{"compound": "Ca2LaGa6", "space_group": "P6/mmm", "method": "r2SCAN", "resistivity–mean free path product along the worst axis [×10⁻¹⁶ Ω m²]": 32.6}